Simulation summary

Crystal  Space group  Theory  Result
Mg₆AgAu₅  Cmmm, orthorhombic  r2SCAN  plasma frequency 7.90 eV; rms Fermi velocity 12.5 ×10⁵ m/s; resistivity times mean free path 10.2 ×10⁻¹⁶ Ω m²; lowest plasma frequency 7.67 eV; highest plasma frequency 8.08 eV; resistivity times mean free path along best axis 9.76 ×10⁻¹⁶ Ω m²
Zr₂Cu₂Ga  Immm, orthorhombic  r2SCAN  plasma frequency 4.18 eV; rms Fermi velocity 3.94 ×10⁵ m/s; resistivity times mean free path 12.2 ×10⁻¹⁶ Ω m²; lowest plasma frequency 3.62 eV; highest plasma frequency 4.66 eV; resistivity times mean free path along best axis 10.0 ×10⁻¹⁶ Ω m²
Hf₃Tc₂In  P4/mmm, tetragonal  r2SCAN  plasma frequency 3.82 eV; rms Fermi velocity 4.69 ×10⁵ m/s; resistivity times mean free path 17.5 ×10⁻¹⁶ Ω m²; lowest plasma frequency 2.61 eV; highest plasma frequency 4.29 eV; resistivity times mean free path along best axis 13.8 ×10⁻¹⁶ Ω m²
TiNi3-type ThPd₃  P6₃/mmc, hexagonal  r2SCAN  plasma frequency 3.03 eV; rms Fermi velocity 5.40 ×10⁵ m/s; resistivity times mean free path 33.9 ×10⁻¹⁶ Ω m²; lowest plasma frequency 2.96 eV; highest plasma frequency 3.07 eV; resistivity times mean free path along best axis 33.7 ×10⁻¹⁶ Ω m²
RuIr₃Ga₄  I4/mmm, tetragonal  r2SCAN  plasma frequency 5.68 eV; rms Fermi velocity 10.1 ×10⁵ m/s; resistivity times mean free path 16.0 ×10⁻¹⁶ Ω m²; lowest plasma frequency 5.59 eV; highest plasma frequency 5.72 eV; resistivity times mean free path along best axis 15.7 ×10⁻¹⁶ Ω m²
VMoAu  C2/m, monoclinic  r2SCAN  plasma frequency 3.95 eV; rms Fermi velocity 4.29 ×10⁵ m/s; resistivity times mean free path 15.4 ×10⁻¹⁶ Ω m²; lowest plasma frequency 2.50 eV; highest plasma frequency 4.80 eV; resistivity times mean free path along best axis 10.9 ×10⁻¹⁶ Ω m²
Nb₁₀Ge₆B  P-31m, trigonal  r2SCAN  plasma frequency 3.09 eV; rms Fermi velocity 3.82 ×10⁵ m/s; resistivity times mean free path 20.6 ×10⁻¹⁶ Ω m²; lowest plasma frequency 2.94 eV; highest plasma frequency 3.17 eV; resistivity times mean free path along best axis 19.7 ×10⁻¹⁶ Ω m²
CaRh₂In₂  P4/mbm, tetragonal  r2SCAN  plasma frequency 4.16 eV; rms Fermi velocity 6.35 ×10⁵ m/s; resistivity times mean free path 18.9 ×10⁻¹⁶ Ω m²; lowest plasma frequency 4.09 eV; highest plasma frequency 4.29 eV; resistivity times mean free path along best axis 17.2 ×10⁻¹⁶ Ω m²
La₂Fe₅B₄  Fmmm, orthorhombic  r2SCAN  plasma frequency 2.48 eV; rms Fermi velocity 3.21 ×10⁵ m/s; resistivity times mean free path 26.7 ×10⁻¹⁶ Ω m²; lowest plasma frequency 1.88 eV; highest plasma frequency 3.09 eV; resistivity times mean free path along best axis 18.0 ×10⁻¹⁶ Ω m²
FePd6Au2  C2/m  r2SCAN  plasma frequency 4.27 eV; rms Fermi velocity 4.41 ×10⁵ m/s; resistivity times mean free path 15.5 ×10⁻¹⁶ Ω m²; lowest plasma frequency 3.97 eV; highest plasma frequency 4.69 eV; resistivity times mean free path along best axis 14.4 ×10⁻¹⁶ Ω m²
Sc₂MgSn₃  C2/c, monoclinic  r2SCAN  plasma frequency 2.88 eV; rms Fermi velocity 4.08 ×10⁵ m/s; resistivity times mean free path 25.8 ×10⁻¹⁶ Ω m²; lowest plasma frequency 2.53 eV; highest plasma frequency 3.34 eV; resistivity times mean free path along best axis 19.7 ×10⁻¹⁶ Ω m²
Ca₂PtSn₂  C2/m, monoclinic  r2SCAN  plasma frequency 3.32 eV; rms Fermi velocity 5.60 ×10⁵ m/s; resistivity times mean free path 27.0 ×10⁻¹⁶ Ω m²; lowest plasma frequency 2.03 eV; highest plasma frequency 4.47 eV; resistivity times mean free path along best axis 15.4 ×10⁻¹⁶ Ω m²
Pd6Pt3Ga  P21/m  r2SCAN  plasma frequency 3.43 eV; rms Fermi velocity 2.45 ×10⁵ m/s; resistivity times mean free path 12.0 ×10⁻¹⁶ Ω m²; lowest plasma frequency 3.30 eV; highest plasma frequency 3.58 eV; resistivity times mean free path along best axis 10.9 ×10⁻¹⁶ Ω m²
YPd₇Te₂  I4/mmm, tetragonal  r2SCAN  plasma frequency 3.38 eV; rms Fermi velocity 4.19 ×10⁵ m/s; resistivity times mean free path 19.7 ×10⁻¹⁶ Ω m²; lowest plasma frequency 3.19 eV; highest plasma frequency 3.48 eV; resistivity times mean free path along best axis 17.2 ×10⁻¹⁶ Ω m²
SrLa₂MgN  P4/mmm, tetragonal  r2SCAN+rVV10  plasma frequency 3.00 eV; rms Fermi velocity 3.03 ×10⁵ m/s; resistivity times mean free path 19.1 ×10⁻¹⁶ Ω m²; lowest plasma frequency 2.93 eV; highest plasma frequency 3.03 eV; resistivity times mean free path along best axis 17.5 ×10⁻¹⁶ Ω m²
AgBi2SnSe4  P2/m  r2SCAN+rVV10  plasma frequency 3.84 eV; rms Fermi velocity 6.89 ×10⁵ m/s; resistivity times mean free path 24.6 ×10⁻¹⁶ Ω m²; lowest plasma frequency 3.01 eV; highest plasma frequency 4.98 eV; resistivity times mean free path along best axis 15.5 ×10⁻¹⁶ Ω m²
ScZrNiCu  F-43m, cubic  r2SCAN  plasma frequency 3.67 eV; rms Fermi velocity 3.50 ×10⁵ m/s; resistivity times mean free path 13.6 ×10⁻¹⁶ Ω m²
antiperovskite Sc3AlC  Pm-3m  r2SCAN  plasma frequency 0.88 eV; rms Fermi velocity 2.45 ×10⁵ m/s; resistivity times mean free path 163 ×10⁻¹⁶ Ω m²
Y₃C  R-3m, rhombohedral  r2SCAN  plasma frequency 1.27 eV; rms Fermi velocity 1.95 ×10⁵ m/s; resistivity times mean free path 65.8 ×10⁻¹⁶ Ω m²; lowest plasma frequency 1.14 eV; highest plasma frequency 1.50 eV; resistivity times mean free path along best axis 49.4 ×10⁻¹⁶ Ω m²
Sc₄Ir₂In₅  P2/m, monoclinic  r2SCAN  plasma frequency 3.92 eV; rms Fermi velocity 4.71 ×10⁵ m/s; resistivity times mean free path 16.9 ×10⁻¹⁶ Ω m²; lowest plasma frequency 2.82 eV; highest plasma frequency 5.16 eV; resistivity times mean free path along best axis 11.1 ×10⁻¹⁶ Ω m²
Ca₃Au₂In₉  Immm, orthorhombic  r2SCAN  plasma frequency 3.98 eV; rms Fermi velocity 7.30 ×10⁵ m/s; resistivity times mean free path 24.0 ×10⁻¹⁶ Ω m²; lowest plasma frequency 3.57 eV; highest plasma frequency 4.47 eV; resistivity times mean free path along best axis 19.5 ×10⁻¹⁶ Ω m²
GaAlBi  P21/m  r2SCAN  plasma frequency 6.84 eV; rms Fermi velocity 10.8 ×10⁵ m/s; resistivity times mean free path 12.1 ×10⁻¹⁶ Ω m²; lowest plasma frequency 5.40 eV; highest plasma frequency 8.45 eV; resistivity times mean free path along best axis 8.43 ×10⁻¹⁶ Ω m²
La₂Fe₂P₂N  C2/m, monoclinic  r2SCAN  plasma frequency 1.71 eV; rms Fermi velocity 2.10 ×10⁵ m/s; resistivity times mean free path 38.6 ×10⁻¹⁶ Ω m²; lowest plasma frequency 1.35 eV; highest plasma frequency 2.03 eV; resistivity times mean free path along best axis 28.1 ×10⁻¹⁶ Ω m²
NaPdH₃  Pm-3m, cubic  r2SCAN  plasma frequency 6.88 eV; rms Fermi velocity 12.0 ×10⁵ m/s; resistivity times mean free path 12.6 ×10⁻¹⁶ Ω m²
Sc₂PdCuAl₄  Amm2, orthorhombic  r2SCAN  plasma frequency 3.21 eV; rms Fermi velocity 4.68 ×10⁵ m/s; resistivity times mean free path 24.8 ×10⁻¹⁶ Ω m²; lowest plasma frequency 2.12 eV; highest plasma frequency 3.79 eV; resistivity times mean free path along best axis 17.7 ×10⁻¹⁶ Ω m²
Y₈P₃Te₃Se  R-3m, rhombohedral  r2SCAN+rVV10  plasma frequency 2.30 eV; rms Fermi velocity 3.67 ×10⁵ m/s; resistivity times mean free path 39.0 ×10⁻¹⁶ Ω m²; lowest plasma frequency 1.56 eV; highest plasma frequency 2.59 eV; resistivity times mean free path along best axis 31.6 ×10⁻¹⁶ Ω m²
La₆Ir₂In  C2/m, monoclinic  r2SCAN  plasma frequency 2.53 eV; rms Fermi velocity 3.26 ×10⁵ m/s; resistivity times mean free path 26.8 ×10⁻¹⁶ Ω m²; lowest plasma frequency 2.24 eV; highest plasma frequency 2.77 eV; resistivity times mean free path along best axis 22.4 ×10⁻¹⁶ Ω m²
Sr4MgPd  C2/c  r2SCAN  plasma frequency 2.48 eV; rms Fermi velocity 3.40 ×10⁵ m/s; resistivity times mean free path 28.9 ×10⁻¹⁶ Ω m²; lowest plasma frequency 2.29 eV; highest plasma frequency 2.66 eV; resistivity times mean free path along best axis 25.8 ×10⁻¹⁶ Ω m²
YMg3Ni2  C2/m  r2SCAN  plasma frequency 3.32 eV; rms Fermi velocity 4.03 ×10⁵ m/s; resistivity times mean free path 19.2 ×10⁻¹⁶ Ω m²; lowest plasma frequency 2.96 eV; highest plasma frequency 3.59 eV; resistivity times mean free path along best axis 16.8 ×10⁻¹⁶ Ω m²
Ti₃Bi  Cmcm, orthorhombic  r2SCAN  plasma frequency 1.95 eV; rms Fermi velocity 2.01 ×10⁵ m/s; resistivity times mean free path 27.8 ×10⁻¹⁶ Ω m²; lowest plasma frequency 1.70 eV; highest plasma frequency 2.31 eV; resistivity times mean free path along best axis 20.0 ×10⁻¹⁶ Ω m²
Mn₂CoRhAs₂  Pm, monoclinic  r2SCAN  plasma frequency 2.08 eV; rms Fermi velocity 2.23 ×10⁵ m/s; resistivity times mean free path 29.8 ×10⁻¹⁶ Ω m²; lowest plasma frequency 1.75 eV; highest plasma frequency 2.43 eV; resistivity times mean free path along best axis 20.5 ×10⁻¹⁶ Ω m²
Ag2IrO4  C2/m  r2SCAN  plasma frequency 1.92 eV; rms Fermi velocity 2.00 ×10⁵ m/s; resistivity times mean free path 30.6 ×10⁻¹⁶ Ω m²; lowest plasma frequency 1.38 eV; highest plasma frequency 2.39 eV; resistivity times mean free path along best axis 22.3 ×10⁻¹⁶ Ω m²